Simulation summary

## Al₂Pt₃Ca (P6/mmm), neutral calcium self-interstitial, calculated in a cell of 36 atoms
r2SCAN+SOC results
near-Fermi-level density of states (DOS, window half-width ≈ 0.4 eV): 0.277 states/eV per atom

## Ge₆SiC (R3m), neutral missing silicon atom, calculated in a cell of 32 atoms
GGA-PBEsol results
near-Fermi-level density of states (DOS, window half-width ≈ 0.4 eV): 0.178 states/eV per atom